Relaxed structures from a DFT study of In on Si's site at the Si core of the Frank partial of vacancy type in SiC (P63mc)

They can include metastable forms and reference structures, such as a clean host or a free molecule. Learned potentials proposed many of the starting structures, and made any amorphous part.

The defect in the perfect supercell (C384InSi383, net moment 1 μB), relaxed in r2SCAN:
768
Lattice="15.992 -20.1532 0 15.992 20.1532 0 0 0 12.3107" pbc="T T T"
In 15.975 -20.135 0.015
Si 17.78 -17.584 0.004
C 17.793 -15.697 0.001
Si 15.993 -15.11 -0.001
C 10.659 -13.224 -0.001
C 15.993 -13.217 0
C 21.324 -13.225 0
Si 14.214 -12.588 -0.001
Si 19.547 -12.589 0
C 8.884 -10.701 0
C 14.215 -10.695 0
C 19.547 -10.696 0
Si 10.66 -10.075 0
Si 15.992 -10.073 0
Si 21.323 -10.076 0
C 10.662 -8.187 0
C 15.992 -8.185 0
C 21.323 -8.188 -0.001
Si 7.11 -7.561 0
Si 12.439 -7.556 0
Si 17.769 -7.555 0
Si 23.099 -7.558 -0.001
C 7.112 -5.666 0.001
C 12.44 -5.662 0
C 17.769 -5.661 -0.001
C 23.099 -5.664 -0.001
Si 5.336 -5.046 0.001
Si 10.664 -5.04 0
Si 15.993 -5.038 0
Si 21.322 -5.039 -0.001
C 5.339 -3.156 0.002
C 10.665 -3.151 0.001
C 21.321 -3.151 -0.001
C 15.993 -3.15 0
Si 3.56 -2.533 0.003
Si 8.889 -2.521 0.001
Si 14.216 -2.519 0
Si 19.545 -2.519 -0.001
C 3.56 -0.634 0.006
C 8.891 -0.626 0.002
C 14.216 -0.625 0
C 19.543 -0.625 -0.001
Si 5.338 -0.003 0.005
Si 10.666 -0.001 0.001
Si 15.992 -0.001 0
Si 21.319 -0.001 -0.001
C 5.334 1.887 0.002
C 10.664 1.887 0.001
C 15.992 1.887 0
C 21.321 1.887 -0.001
Si 7.111 2.519 0.002
Si 12.44 2.518 0
Si 17.769 2.518 -0.001
C 7.11 4.413 0.001
C 12.439 4.412 0
C 17.769 4.412 -0.001
C 23.099 4.413 -0.001
C 28.431 4.421 -0.001
Si 5.333 5.039 0.001
Si 10.663 5.036 0
Si 15.992 5.035 0
Si 21.322 5.036 -0.001
Si 26.653 5.039 -0.001
C 10.662 6.924 0
C 15.992 6.923 0
C 21.323 6.924 0
Si 8.885 7.556 0
Si 14.215 7.554 0
Si 19.546 7.554 0
Si 24.875 7.557 -0.001
C 14.215 9.448 0
C 19.547 9.448 0
C 8.884 9.45 0
Si 10.661 10.072 0
Si 15.992 10.07 0
Si 21.324 10.071 0
C 10.66 11.96 -0.001
C 15.992 11.957 0
C 21.326 11.958 0
Si 12.436 12.589 -0.001
Si 17.769 12.589 0.001
C 17.769 14.483 0.001
Si 15.991 15.115 0
C 15.989 17.018 0.003
Si 15.097 -17.585 1.545
Si 13.32 -15.099 1.542
Si 18.666 -15.098 1.542
C 13.322 -13.214 1.539
C 18.661 -13.213 1.544
Si 11.546 -12.59 1.538
Si 16.882 -12.588 1.539
C 11.548 -10.696 1.538
C 16.881 -10.694 1.539
C 22.211 -10.701 1.539
Si 7.996 -10.079 1.539
Si 13.326 -10.074 1.539
Si 18.658 -10.074 1.539
C 7.998 -8.191 1.539
C 13.327 -8.186 1.539
C 18.658 -8.186 1.539
C 23.987 -8.19 1.538
Si 9.774 -7.558 1.539
Si 15.104 -7.555 1.539
Si 20.434 -7.557 1.538
Si 25.764 -7.561 1.538
C 9.776 -5.663 1.54
C 15.104 -5.661 1.539
C 20.434 -5.662 1.538
C 25.763 -5.666 1.538
Si 8 -5.041 1.54
Si 13.328 -5.039 1.539
Si 18.657 -5.038 1.538
Si 23.987 -5.04 1.538
C 2.686 -3.177 1.543
C 8.001 -3.153 1.54
C 13.329 -3.15 1.539
C 18.657 -3.15 1.538
C 23.985 -3.152 1.538
C 29.306 -3.175 1.548
Si 6.226 -2.523 1.541
Si 11.553 -2.52 1.539
Si 16.881 -2.519 1.538
Si 22.208 -2.52 1.538
Si 27.533 -2.522 1.541
C 6.229 -0.627 1.543
C 11.553 -0.625 1.54
C 16.88 -0.625 1.539
C 22.205 -0.625 1.538
Si 8.003 -0.002 1.541
Si 13.329 -0.001 1.539
Si 18.656 -0.001 1.538
Si 23.981 -0.001 1.538
Si 29.276 -0.009 1.543
C 2.668 1.889 1.541
C 8 1.887 1.54
C 13.328 1.887 1.539
C 18.657 1.887 1.538
C 23.985 1.887 1.538
C 29.318 1.889 1.536
Si 4.445 2.52 1.543
Si 9.776 2.518 1.54
Si 15.104 2.518 1.539
Si 20.433 2.518 1.538
Si 25.762 2.519 1.537
C 4.447 4.416 1.542
C 9.775 4.413 1.539
C 15.104 4.412 1.539
C 20.434 4.412 1.538
C 25.764 4.414 1.538
Si 7.998 5.037 1.54
Si 13.328 5.035 1.539
Si 18.657 5.035 1.538
Si 23.987 5.037 1.538
C 7.997 6.926 1.539
C 13.327 6.923 1.539
C 18.657 6.923 1.539
C 23.987 6.926 1.538
Si 6.22 7.558 1.539
Si 11.55 7.555 1.539
Si 16.881 7.554 1.539
Si 22.211 7.555 1.539
C 11.55 9.449 1.538
C 16.881 9.447 1.539
C 22.212 9.449 1.539
Si 7.996 10.075 1.539
Si 13.327 10.071 1.538
Si 18.658 10.071 1.539
C 13.326 11.959 1.538
C 18.659 11.959 1.539
Si 15.104 12.589 1.538
Si 20.438 12.588 1.539
C 15.102 14.483 1.539
C 20.442 14.479 1.54
Si 13.321 15.1 1.542
Si 18.667 15.098 1.54
C 15.092 -15.698 1.557
C 27.502 -0.627 1.555
Si 2.7 -0.008 1.576
Si 16.908 17.607 1.571
C 1.014 -0.712 1.731
C 15.991 -18.263 3.075
Si 17.77 -17.63 3.077
C 17.769 -15.732 3.076
Si 15.991 -15.098 3.083
C 10.66 -13.225 3.077
C 15.995 -13.213 3.081
C 21.324 -13.225 3.079
Si 14.215 -12.589 3.078
Si 19.548 -12.589 3.081
C 8.884 -10.701 3.078
C 14.215 -10.696 3.078
C 19.547 -10.696 3.079
Si 10.661 -10.076 3.078
Si 15.993 -10.073 3.078
Si 21.324 -10.076 3.078
C 10.662 -8.188 3.078
C 15.992 -8.185 3.078
C 21.323 -8.188 3.077
Si 7.11 -7.561 3.078
Si 12.439 -7.556 3.078
Si 17.769 -7.555 3.077
Si 23.099 -7.558 3.077
C 7.112 -5.666 3.079
C 12.44 -5.662 3.078
C 17.769 -5.661 3.077
C 23.098 -5.664 3.076
Si 5.336 -5.044 3.079
Si 10.664 -5.04 3.078
Si 15.992 -5.038 3.077
Si 21.322 -5.039 3.077
Si 26.65 -5.044 3.078
C 5.341 -3.156 3.081
C 10.665 -3.151 3.079
C 21.32 -3.151 3.076
C 26.646 -3.156 3.079
C 15.993 -3.15 3.077
Si 3.567 -2.524 3.082
Si 8.889 -2.521 3.079
Si 14.216 -2.519 3.078
Si 19.544 -2.519 3.077
Si 24.87 -2.521 3.078
C 3.6 -0.627 3.104
C 8.891 -0.626 3.08
C 14.216 -0.625 3.078
C 19.543 -0.625 3.077
C 24.861 -0.626 3.082
C 30.205 -0.631 3.072
Si 0.004 -0.004 3.106
Si 5.356 -0.001 3.091
Si 10.666 -0.001 3.079
Si 15.992 -0.001 3.077
Si 21.319 -0.001 3.077
Si 26.633 0 3.086
C 5.339 1.889 3.081
C 10.664 1.887 3.079
C 15.992 1.887 3.077
C 21.32 1.887 3.077
C 26.648 1.889 3.078
Si 7.113 2.52 3.08
Si 12.44 2.518 3.078
Si 17.769 2.518 3.077
Si 23.097 2.519 3.076
Si 28.427 2.52 3.074
C 7.111 4.415 3.079
C 12.44 4.412 3.078
C 17.769 4.412 3.077
C 23.098 4.413 3.077
C 28.426 4.417 3.078
Si 5.334 5.039 3.08
Si 10.663 5.036 3.078
Si 15.992 5.035 3.077
Si 21.322 5.036 3.077
Si 26.651 5.039 3.077
C 10.662 6.924 3.078
C 15.992 6.923 3.077
C 21.322 6.924 3.077
Si 8.885 7.556 3.078
Si 14.215 7.554 3.077
Si 19.546 7.554 3.077
Si 24.876 7.557 3.077
C 8.884 9.45 3.077
C 14.215 9.447 3.077
C 19.546 9.448 3.078
Si 10.661 10.072 3.077
Si 15.992 10.071 3.077
Si 21.324 10.072 3.078
C 10.66 11.96 3.077
C 15.992 11.959 3.077
C 21.325 11.96 3.079
Si 12.436 12.588 3.079
Si 17.77 12.588 3.079
C 12.434 14.479 3.081
C 17.77 14.481 3.079
Si 15.989 15.098 3.082
C 15.986 16.977 3.09
Si 14.214 17.624 3.074
Si 15.102 -17.63 4.614
C 15.103 -15.735 4.618
Si 13.325 -15.113 4.616
Si 18.658 -15.113 4.617
C 13.327 -13.224 4.616
C 18.659 -13.223 4.618
Si 11.549 -12.594 4.616
Si 16.883 -12.588 4.618
C 11.55 -10.7 4.616
C 16.882 -10.695 4.617
C 22.212 -10.701 4.617
Si 7.996 -10.079 4.617
Si 13.327 -10.075 4.617
Si 18.659 -10.073 4.617
C 7.997 -8.19 4.617
C 13.327 -8.187 4.617
C 18.657 -8.185 4.617
C 23.987 -8.191 4.616
Si 9.774 -7.558 4.617
Si 15.104 -7.555 4.616
Si 20.434 -7.557 4.616
Si 25.764 -7.561 4.616
C 9.776 -5.664 4.617
C 15.104 -5.661 4.616
C 20.433 -5.662 4.615
C 25.762 -5.667 4.616
Si 8 -5.041 4.617
Si 13.328 -5.039 4.617
Si 18.657 -5.038 4.616
Si 23.985 -5.041 4.615
C 2.668 -3.153 4.618
C 8.003 -3.153 4.619
C 13.329 -3.15 4.617
C 18.656 -3.15 4.616
C 23.983 -3.153 4.616
C 29.315 -3.156 4.615
Si 6.228 -2.522 4.62
Si 11.553 -2.52 4.617
Si 16.88 -2.519 4.616
Si 22.207 -2.52 4.616
Si 27.537 -2.522 4.614
C 0.893 -0.63 4.646
C 6.239 -0.627 4.627
C 11.554 -0.625 4.617
C 16.879 -0.625 4.616
C 22.204 -0.626 4.617
C 27.535 -0.627 4.615
Si 2.674 -0.002 4.622
Si 8.009 -0.001 4.622
Si 13.329 -0.001 4.617
Si 18.655 -0.001 4.616
Si 23.978 -0.001 4.618
Si 29.313 -0.003 4.612
C 2.667 1.888 4.618
C 8.002 1.888 4.619
C 13.329 1.887 4.617
C 18.656 1.887 4.616
C 23.984 1.888 4.616
C 29.317 1.888 4.614
Si 4.445 2.519 4.618
Si 9.777 2.519 4.618
Si 15.105 2.518 4.616
Si 20.432 2.518 4.615
Si 25.761 2.521 4.616
C 4.443 4.414 4.617
C 9.775 4.413 4.617
C 15.104 4.412 4.616
C 20.433 4.412 4.616
C 25.762 4.415 4.616
Si 7.998 5.037 4.618
Si 13.328 5.035 4.616
Si 18.657 5.035 4.616
Si 23.986 5.038 4.616
C 7.997 6.926 4.617
C 13.327 6.923 4.616
C 18.657 6.924 4.616
C 23.987 6.926 4.616
Si 6.221 7.558 4.617
Si 11.55 7.554 4.616
Si 16.881 7.554 4.616
Si 22.211 7.555 4.616
C 11.549 9.448 4.616
C 16.881 9.448 4.616
C 22.212 9.45 4.617
Si 7.996 10.074 4.616
Si 13.326 10.07 4.616
Si 18.658 10.071 4.617
C 13.325 11.957 4.617
C 18.659 11.959 4.617
Si 15.102 12.586 4.617
Si 20.436 12.592 4.617
C 15.099 14.477 4.619
C 20.436 14.487 4.617
Si 13.324 15.107 4.616
Si 18.658 15.109 4.617
Si 16.881 17.627 4.62
C 15.989 -18.262 6.156
Si 17.769 -17.634 6.156
C 17.769 -15.738 6.156
Si 15.992 -15.112 6.155
C 10.661 -13.226 6.155
C 15.993 -13.222 6.155
C 21.324 -13.227 6.156
Si 14.216 -12.593 6.155
Si 19.547 -12.594 6.155
C 8.885 -10.702 6.155
C 14.216 -10.698 6.155
C 19.547 -10.699 6.155
Si 10.662 -10.077 6.155
Si 15.993 -10.073 6.155
Si 21.323 -10.077 6.155
C 10.662 -8.188 6.155
C 15.992 -8.185 6.155
C 21.322 -8.188 6.155
Si 7.109 -7.56 6.156
Si 12.439 -7.556 6.155
Si 17.769 -7.555 6.155
Si 23.099 -7.559 6.154
C 7.11 -5.665 6.156
C 12.44 -5.662 6.155
C 17.769 -5.661 6.155
C 23.097 -5.665 6.154
Si 5.333 -5.042 6.156
Si 10.664 -5.04 6.156
Si 15.992 -5.038 6.155
Si 21.321 -5.039 6.154
Si 26.65 -5.043 6.153
C 5.335 -3.153 6.157
C 10.666 -3.151 6.156
C 21.319 -3.151 6.154
C 26.649 -3.154 6.153
C 15.993 -3.15 6.155
Si 3.558 -2.522 6.157
Si 8.891 -2.521 6.157
Si 14.216 -2.519 6.155
Si 19.543 -2.519 6.154
Si 24.872 -2.521 6.153
C 3.563 -0.627 6.16
C 8.896 -0.626 6.158
C 14.216 -0.625 6.156
C 19.541 -0.625 6.154
C 24.87 -0.626 6.153
C 30.201 -0.627 6.154
Si 5.341 -0.001 6.159
Si 10.669 -0.001 6.157
Si 15.992 -0.001 6.155
Si 21.316 -0.001 6.154
Si 26.647 -0.002 6.153
Si 31.973 0.005 6.156
C 5.334 1.887 6.157
C 10.665 1.887 6.156
C 15.992 1.887 6.155
C 21.319 1.887 6.154
C 26.65 1.888 6.153
Si 7.111 2.519 6.157
Si 12.441 2.518 6.156
Si 17.769 2.518 6.155
Si 23.096 2.52 6.154
Si 28.427 2.519 6.154
C 7.109 4.413 6.156
C 12.44 4.412 6.155
C 17.769 4.412 6.155
C 23.097 4.414 6.154
C 28.428 4.415 6.154
Si 5.332 5.038 6.156
Si 10.663 5.036 6.156
Si 15.992 5.035 6.155
Si 21.321 5.036 6.154
Si 26.652 5.039 6.154
C 10.662 6.924 6.155
C 15.992 6.923 6.155
C 21.322 6.924 6.155
Si 8.885 7.556 6.155
Si 14.215 7.553 6.155
Si 19.546 7.555 6.155
Si 24.876 7.557 6.155
C 14.216 9.447 6.155
C 19.546 9.448 6.155
C 8.884 9.45 6.155
Si 10.661 10.072 6.155
Si 15.993 10.069 6.155
Si 21.323 10.073 6.155
C 10.66 11.96 6.154
C 15.993 11.957 6.155
C 21.324 11.962 6.156
Si 12.437 12.589 6.154
Si 17.769 12.59 6.155
C 12.434 14.484 6.154
C 17.769 14.485 6.156
Si 15.989 15.104 6.155
C 15.989 16.994 6.155
Si 14.212 17.629 6.153
Si 15.1 -17.628 7.695
C 15.102 -15.734 7.692
Si 13.324 -15.113 7.693
Si 18.657 -15.113 7.696
C 13.326 -13.224 7.693
C 18.659 -13.223 7.693
Si 11.549 -12.594 7.694
Si 16.883 -12.588 7.692
C 11.55 -10.7 7.694
C 16.882 -10.695 7.693
C 22.212 -10.701 7.694
Si 7.996 -10.079 7.694
Si 13.327 -10.075 7.693
Si 18.659 -10.073 7.693
C 7.997 -8.19 7.694
C 13.327 -8.186 7.694
C 18.658 -8.185 7.693
C 23.987 -8.191 7.693
Si 9.774 -7.558 7.694
Si 15.104 -7.555 7.694
Si 20.434 -7.557 7.694
Si 25.763 -7.561 7.693
C 9.775 -5.663 7.694
C 15.104 -5.661 7.694
C 20.434 -5.662 7.693
C 25.761 -5.667 7.691
Si 7.999 -5.041 7.694
Si 13.328 -5.039 7.694
Si 18.657 -5.038 7.694
Si 23.985 -5.041 7.692
C 2.667 -3.154 7.696
C 8.002 -3.152 7.695
C 13.329 -3.15 7.695
C 18.656 -3.15 7.694
C 23.983 -3.153 7.691
C 29.313 -3.157 7.69
Si 6.226 -2.522 7.695
Si 11.553 -2.52 7.695
Si 16.88 -2.519 7.694
Si 22.207 -2.52 7.692
Si 27.536 -2.523 7.691
C 0.892 -0.631 7.671
C 6.234 -0.627 7.693
C 11.555 -0.625 7.696
C 16.88 -0.625 7.694
C 22.202 -0.626 7.691
C 27.533 -0.627 7.69
Si 2.671 0 7.696
Si 8.008 -0.001 7.695
Si 13.33 -0.001 7.695
Si 18.655 -0.001 7.694
Si 23.977 -0.001 7.689
Si 29.309 -0.002 7.693
C 2.666 1.888 7.697
C 8.001 1.887 7.695
C 13.329 1.887 7.695
C 18.656 1.887 7.694
C 23.983 1.888 7.691
C 29.315 1.888 7.693
Si 4.444 2.519 7.696
Si 9.777 2.519 7.695
Si 15.105 2.518 7.694
Si 20.433 2.518 7.693
Si 25.761 2.521 7.691
C 4.443 4.414 7.695
C 9.775 4.413 7.694
C 15.104 4.412 7.694
C 20.433 4.412 7.693
C 25.762 4.415 7.692
Si 7.998 5.037 7.694
Si 13.328 5.035 7.694
Si 18.657 5.035 7.694
Si 23.986 5.038 7.693
C 7.997 6.925 7.694
C 13.327 6.923 7.694
C 18.657 6.924 7.694
C 23.987 6.926 7.693
Si 6.221 7.558 7.694
Si 11.55 7.554 7.694
Si 16.881 7.554 7.694
Si 22.211 7.556 7.693
C 11.549 9.448 7.694
C 16.881 9.447 7.694
C 22.212 9.45 7.694
Si 7.996 10.074 7.694
Si 13.326 10.069 7.693
Si 18.658 10.071 7.694
C 13.325 11.956 7.692
C 18.659 11.959 7.694
Si 15.102 12.585 7.692
Si 20.435 12.592 7.694
C 15.099 14.477 7.69
C 20.436 14.487 7.695
Si 13.323 15.106 7.691
Si 18.658 15.108 7.695
Si 16.88 17.625 7.691
C 15.989 -18.26 9.235
Si 17.768 -17.63 9.237
C 17.768 -15.732 9.236
Si 15.99 -15.097 9.227
C 10.66 -13.225 9.232
C 15.995 -13.213 9.228
C 21.324 -13.225 9.232
Si 14.215 -12.589 9.232
Si 19.548 -12.589 9.23
C 8.884 -10.701 9.232
C 14.215 -10.695 9.232
C 19.547 -10.696 9.231
Si 10.661 -10.076 9.232
Si 15.993 -10.073 9.232
Si 21.324 -10.076 9.232
C 10.662 -8.188 9.232
C 15.992 -8.185 9.232
C 21.323 -8.188 9.232
Si 7.109 -7.56 9.233
Si 12.439 -7.556 9.233
Si 17.769 -7.555 9.232
Si 23.099 -7.558 9.232
C 7.111 -5.666 9.233
C 12.44 -5.662 9.233
C 17.769 -5.661 9.232
C 23.098 -5.664 9.232
Si 5.335 -5.045 9.234
Si 10.664 -5.039 9.233
Si 15.993 -5.038 9.233
Si 21.322 -5.039 9.232
Si 26.65 -5.044 9.229
C 5.339 -3.156 9.233
C 10.665 -3.151 9.233
C 21.321 -3.151 9.232
C 26.645 -3.156 9.226
C 15.993 -3.15 9.233
Si 3.564 -2.526 9.232
Si 8.889 -2.521 9.234
Si 14.217 -2.519 9.233
Si 19.544 -2.519 9.232
Si 24.869 -2.521 9.228
C 3.589 -0.629 9.217
C 8.89 -0.626 9.235
C 14.217 -0.625 9.234
C 19.543 -0.625 9.232
C 24.857 -0.626 9.223
C 30.199 -0.633 9.233
Si 5.354 0.001 9.231
Si 10.666 -0.001 9.235
Si 15.993 -0.001 9.233
Si 21.319 -0.001 9.231
Si 26.628 -0.001 9.22
Si 31.973 0.004 9.205
C 5.337 1.889 9.234
C 10.664 1.887 9.234
C 15.992 1.887 9.233
C 21.321 1.887 9.232
C 26.646 1.889 9.228
Si 7.113 2.52 9.234
Si 12.44 2.518 9.233
Si 17.769 2.518 9.233
Si 23.097 2.519 9.231
Si 28.425 2.52 9.233
C 7.111 4.414 9.233
C 12.439 4.412 9.233
C 17.769 4.412 9.233
C 23.098 4.413 9.232
C 28.425 4.417 9.23
Si 5.334 5.039 9.233
Si 10.663 5.036 9.233
Si 15.992 5.035 9.233
Si 21.322 5.036 9.232
Si 26.65 5.039 9.231
C 10.662 6.924 9.233
C 15.992 6.923 9.233
C 21.322 6.924 9.232
Si 8.885 7.556 9.233
Si 14.215 7.554 9.233
Si 19.546 7.554 9.233
Si 24.875 7.557 9.232
C 8.884 9.45 9.233
C 14.215 9.447 9.233
C 19.546 9.449 9.233
Si 10.661 10.072 9.233
Si 15.992 10.07 9.233
Si 21.323 10.072 9.232
C 10.659 11.959 9.232
C 15.992 11.958 9.233
C 21.325 11.96 9.232
Si 12.436 12.587 9.23
Si 17.77 12.588 9.232
C 12.433 14.478 9.227
C 17.769 14.481 9.233
Si 15.987 15.095 9.228
C 15.983 16.976 9.22
Si 14.21 17.621 9.231
C 1.012 -0.716 10.565
C 27.495 -0.627 10.746
Si 16.901 17.597 10.74
Si 15.093 -17.584 10.766
C 15.09 -15.697 10.752
Si 13.319 -15.098 10.766
Si 18.665 -15.098 10.771
C 13.321 -13.213 10.771
C 18.661 -13.213 10.768
Si 11.546 -12.589 10.771
Si 16.881 -12.588 10.771
C 11.548 -10.696 10.771
C 16.881 -10.694 10.771
C 22.211 -10.701 10.771
Si 7.996 -10.079 10.771
Si 13.326 -10.074 10.771
Si 18.658 -10.074 10.771
C 7.997 -8.19 10.772
C 13.327 -8.186 10.771
C 18.658 -8.186 10.771
C 23.987 -8.19 10.771
Si 9.774 -7.558 10.772
Si 15.104 -7.555 10.771
Si 20.434 -7.557 10.771
Si 25.764 -7.561 10.771
C 9.775 -5.663 10.772
C 15.104 -5.661 10.771
C 20.434 -5.662 10.771
C 25.763 -5.666 10.77
Si 7.999 -5.041 10.772
Si 13.328 -5.039 10.772
Si 18.657 -5.038 10.771
Si 23.987 -5.04 10.77
C 2.684 -3.177 10.772
C 8.001 -3.152 10.773
C 13.329 -3.15 10.772
C 18.657 -3.15 10.771
C 23.985 -3.152 10.77
C 29.304 -3.177 10.757
Si 6.225 -2.523 10.774
Si 11.553 -2.52 10.773
Si 16.881 -2.519 10.772
Si 22.208 -2.52 10.77
Si 27.531 -2.522 10.763
C 6.228 -0.627 10.775
C 11.553 -0.625 10.773
C 16.88 -0.625 10.772
C 22.205 -0.626 10.77
Si 2.702 0.001 10.759
Si 8.003 -0.001 10.775
Si 13.329 -0.001 10.773
Si 18.656 -0.001 10.771
Si 23.98 -0.002 10.768
Si 29.266 -0.01 10.764
C 2.667 1.892 10.775
C 8 1.887 10.773
C 13.328 1.887 10.772
C 18.657 1.887 10.771
C 23.985 1.887 10.77
C 29.315 1.889 10.771
Si 4.446 2.522 10.773
Si 9.776 2.518 10.773
Si 15.104 2.518 10.772
Si 20.433 2.518 10.771
Si 25.762 2.519 10.77
C 4.447 4.417 10.771
C 9.775 4.413 10.772
C 15.104 4.412 10.772
C 20.434 4.412 10.771
C 25.763 4.414 10.771
Si 7.998 5.037 10.773
Si 13.327 5.035 10.772
Si 18.657 5.035 10.771
Si 23.987 5.037 10.771
C 7.997 6.925 10.772
C 13.327 6.923 10.772
C 18.657 6.923 10.771
C 23.987 6.926 10.771
Si 6.22 7.558 10.772
Si 11.55 7.555 10.772
Si 16.881 7.554 10.772
Si 22.211 7.555 10.771
C 11.55 9.449 10.771
C 16.881 9.448 10.772
C 22.212 9.449 10.771
Si 7.996 10.075 10.771
Si 13.326 10.071 10.771
Si 18.658 10.071 10.772
C 13.326 11.959 10.771
C 18.659 11.959 10.772
Si 15.103 12.589 10.773
Si 20.438 12.588 10.772
C 15.102 14.483 10.772
C 20.442 14.479 10.773
Si 13.32 15.098 10.765
Si 18.665 15.096 10.773
C 15.996 -18.022 12.306
Si 26.652 -5.042 12.309
C 26.649 -3.152 12.308
Si 24.872 -2.52 12.309
C 29.978 -0.711 12.3
C 24.864 -0.626 12.309
Si 26.64 -0.003 12.307
C 26.65 1.887 12.309
Si 23.098 2.518 12.309
Si 28.428 2.522 12.309
C 12.435 14.481 12.309
Si 14.171 17.61 12.305
